- CdZn3Se2Te2 (Pm): HSE06 lowest optical phonon at the zone centre (negative if imaginary) 41.96 cm⁻¹